DFT results

According to MACE-MPA-0 (machine-learned potential), B20 PtAl [P213] (+1.5% uniaxial strain along [110], other dimensions held) has an energy relative to the unstrained cell of 2.659 meV/atom and a uniaxial stress, positive in tension of 3.743 GPa. According to non-SCC DFTB (tight binding), coesite (silicon(IV) oxide) (+0.8% biaxial strain parallel to (010)) has an energy relative to the unstrained cell of 1.078 meV/atom and a mean in-plane stress, positive in tension of 1.971 GPa.